Computed values

Q: What does r²SCAN give for an In atom (bonded to 5 O at 2.02 to 2.21 Å) in amorphous InGaZnO4 generated with a cooling rate of 3 K/ps (melt-quench model no. 4, without defects) (remark: such values missed their lab check, which had only other elements; a learned potential made the glass)?
A: The ¹¹⁵In quadrupolar coupling constant C_Q is -265 MHz and the asymmetry η_Q of the quadrupole coupling tensor is 0.48.